| Crystal | Symmetry | Case | Method | Remark | Substitution energy [eV] |
|---|---|---|---|---|---|
| monoclinic Ni₂Pd₂SiGe₃ | Pm | point defect As_{Si}, 1-in-4 replacement | optB88-vdW | doubtful: it includes the strain energy of another functional's geometry | 0.40 |
| hexagonal ordered Si₀.₅Ge₀.₅ | P6₃mc | point defect Al_{Si} (site 2 of 2), 1-in-16 replacement | r2SCAN meta-GGA | - | 0.52 |
| monoclinic ordered GaP₀.₂As₀.₈ | Cm | point defect Sb_{As} (site 3 of 4), 1-in-12 replacement | DFT (PBEsol) | - | 0.63 |
| trigonal HfTi₂CN₂ | P3̄m1 | point defect Mo_{Ti}, 1-in-8 replacement | DFT (PBE) | doubtful: it includes the strain energy of another functional's geometry | 2.17 |
| WMoN2 | Pmc21 | Sb substituting for Mo, 1 in 8 | PET-OMat-S (machine-learned potential) | - | 5.17 |
| tetragonal Re₂Na₂AsP | P4mm | point defect S_{P}, (001)-oriented, in-plane biaxial strain of +3%, 1 of 4 sites doped | PET-OMat-S (machine-learned potential) | - | 0.27 |
| trigonal GaCu₂ScO₄ | P3̄m1 | point defect Hg_{Ga}, 1-in-4 replacement | DFT (PBEsol) | - | 4.53 |
| hexagonal AlInO₃ | P6₃/mmc | point defect Mg_{Al}, 1-in-6 replacement | r2SCAN+D3(BJ) | - | 3.07 |
| calcite-type indium borate | - | point defect Si_{B}, 1-in-8 replacement | r2SCAN meta-GGA | - | 2.63 |
| trigonal MoWSe₂S₂ | P3m1 | point defect As_{Se} (next to 3 W), 1-in-8 replacement | PBE+D3(BJ) | - | 1.46 |
| trigonal ordered GaSe₀.₇₅S₀.₂₅ | P3m1 | point defect Zn_{Ga} (site 3 of 4), 1-in-16 replacement | SevenNet-l3i5+D3(BJ) (machine-learned potential) | - | 0.72 |
| rhombohedral Nb₂Ta₂C₃ | R3m | point defect Mn_{Nb} (3-fold site), 1-in-8 replacement | DFT-LDA | doubtful: it includes the strain energy of another functional's geometry | 1.37 |
| monoclinic ordered Ge₀.₂₅Si₀.₇₅ | P2/m | point defect B_{Si} (next to 1 Ge and 3 Si), 1-in-24 replacement | r2SCAN meta-GGA | - | 0.89 |
| rhombohedral GeSiCSn | R3m | point defect As_{Sn}, 1-in-7 replacement | DFT (PBEsol) | - | 1.62 |
| orthorhombic ordered Sn₀.₅Ge₀.₅ | Imm2 | point defect P_{Ge} (site 3 of 5), 1-in-15 replacement | r2SCAN meta-GGA | - | 0.38 |
| rhombohedral ordered Ga₀.₅Al₀.₅Sb | R3m | point defect Sn_{Al}, 1-in-7 replacement | PET-OMat-S (machine-learned potential) | - | 0.62 |